CoPdP (P4/nmm), (100) surface, 3.6 Å film by DFT-HSE06 (remark: doubtful) → density of states within about 0.2 eV of the Fermi energy 0.329 states/eV per atom
TiAu<sub>2</sub>Ga (P4/mmm) by DFT-HSE06 → density of states within about 0.4 eV of the Fermi energy 0.401 states/eV per atom, DOS spin polarization near E<sub>F</sub> 9.31 %, maximum spin magnetic moment on a single atom 0.913 Bohr magnetons
Pb<sub>2</sub>CdSnSe<sub>4</sub> (R3m) by DFT-PBEsol (remark: without LO-TO splitting) → ω<sub>max</sub>(Γ) 157 cm⁻¹
molybdenum diphosphide (Cmc2<sub>1</sub>), yttrium atom occupying a molybdenum lattice site, 1 in 12 by HISS → density of states within about 0.4 eV of the Fermi energy 0.140 states/eV per atom
alpha-silver gallate (R-3m), selenium atom occupying a silver lattice site, 1 in 7 by DFT (LDA) (remark: doubtful) → net spin magnetic moment per cell 0.000 Bohr magnetons, maximum spin magnetic moment on a single atom 0.000 Bohr magnetons
AuCu3Al2 (C2/c) by DFT-r2SCAN → unit-cell edge length a 5.275 Å, length of lattice vector b 5.274 Å, lattice parameter c 11.87 Å
HfZrS2Te2 (C2/m), sheet, 1 layer by r²SCAN+D3(BJ) → mean NN distance 2.657 Å, thickness between the outermost atoms 3.753 Å, unit-cell edge length a 3.805 Å, length of lattice vector b 6.577 Å
Ga3BNAs3 (Cm) by DFT-PBEsol → mean atomic volume 17.4 A^3/atom